First-principles data

At the phonons alone in r2SCAN, at 300 K level, spinel CuRh2S4 shows a r2SCAN electron mean free path at 300 K of 1.4 nm.
At the r²SCAN level, Li12SrHg (Fm-3c) shows a V/N of 22.9 Å³ per atom.
At the anisotropic Eliashberg theory in PBEsol level, CoAlSi (F-43m) shows a T_c (aniso. Eliashberg) of 3.9 K.
At the r²SCAN level, Th5Si4Te3 (R3m) (remark: with spin-orbit coupling) shows an energy above the lowest-energy combination of other phases of 41 meV atom⁻¹.